At the r2SCAN+DMFT at 600 K with a fixed double counting level, CrNi3 in I4/mmm (double counting: fixed, bands: r2scan, kelvin: 600) shows a magnetic ions' share of the states at the poorer edge of the gap by DMFT, taken as 0 if there is no gap or a wide band sets it of 0.00 %.
According to r2SCAN+DMFT at 600 K with J = 0.2 eV and a fixed double counting, La2 Mn1 N4 in #62 (j: 0.2, double counting: fixed, bands: r2scan, kelvin: 600) has a magnetic ions' share of the states at the poorer edge of the gap by DMFT, taken as 0 if there is no gap or a wide band sets it of 0.00 %.